H migration toward the Al-terminated (110) face of Al3Ta from below, H_sub → H_ads at 1.4 atoms nm⁻², minimum-energy sites, subsurface site taken within the first 2.15 Å by BEEF-vdW on rescaled rev-vdW-DF2 geometries (remark: not checked against measurements) => overall ΔE‡ (no ZPE correction) 0.27 eV
hydroxylated monoclinic ZrO2(-111), with 4.5 bridging OH per nm², after adsorbing 1.5 HCl per nm², 1.33 nm² cell by r²SCAN+rVV10 (remark: a rebuilt layer, which a real surface needn't reach; from a provisional projection) => mean H-O ICOHP for added hydrogen bonded to 1 O -8.78 eV, avg. H-O bond order from ICOBI, added H on 1 O 0.71
HfSiO4/Si(001) interface, mean line of the regular O atoms inside the amorphous HfSiO4 in a stack by PBEsol on HSE06 geometries (remark: one small model of the interface) => 1σ site-to-site variation in initial-state ΔBE(O 1s) 0.43 eV
wurtzite ZnO (P6_3mc), germanium-for-zinc substitution (Ge(Zn)), +2 charge state, 1 × 10²⁰ defects per cm³, excluding scattering by free carriers, isotropic average by r²SCAN + T-matrix and Boltzmann transport (remark: this method missed its lab check on dopants that give free carriers; the defect's scattering is probably a little low) => relative decrease in lattice thermal conductivity κL at room temperature 23 %, additional thermal resistivity at room temperature 6.1 m K/kW
gaseous CrO2(OH)2, name: dihydroxodioxochromium by B2GP-PLYP-D3(BJ)//ωB97X-D3(BJ) (remark: not checked against measurements; the double hybrid and the other functionals disagree) => vertical EA 0.63 eV
H interstitial in an amorphous In-Ga mixed oxide (In:Ga = 2:1 by moles of metal), sample average by DFT-r2SCAN (remark: a learned potential made the glass; the activation energy is too high, to judge by measurements) => long-range migration barrier from the lowest-energy site, charge state +1 1.38 eV
bare Cu(111), bis(cyclopentadienyl)ruthenium adsorbed on a full inhibitor layer of pyridine (bound by pyridine → C5H4N* + ½ H2; 4.7 per nm²), less one molecule per cell,, 1.48 nm² cell by rev-vdW-DF2//r²SCAN+rVV10 (remark: not checked against measurements) => energy of molecular adsorption, with negative values meaning bound -0.53 eV
vacant O site with 2 additional H near the a-SiO2/a-InGaZnO4 interface (model #2), in the amorphous SiO2, 1.8 Å away from interface 2 by DFT-HSE06 (remark: one site in one model) => net spin moment of the cell at charge 0 0.00 μB